DFT results

free-standing (010) slab of polar orthorhombic (Pca21) Hf0.5Zr0.5O2 with 6 cation layers, polar axis along c, alternating Hf and Zr planes, 2 H2O adsorbed per 27 Å² surface cell on each side
functional: one-shot HSE06 on r2SCAN+rVV10 orbitals and geometries
remark: not checked against measurements
E − E_ref (ref.: bulk monoclinic P21/c with isolated H2O at 0 K): 59.8 meV per cation
ΔE_bulk of the parent phase relative to the m-phase (P21/c): 66.1 meV per cation